Q: What does DFT-r2SCAN give for a (112̄0)-oriented surface of Co₂NiAl₃ [P3m1] (8.1 Å thick) (remark: doubtful)?
A: The surface energy σ is 1.62 J m⁻².

Task: estimate the DFT-PBEsol result for the neutral point defect V_Pb (site 3 of 3) in Pb₃TeO₄I₂ [C2] (30-atom simulation cell, with respect to the elemental phases).
Answer: defect formation enthalpy ΔH_f 3.94 eV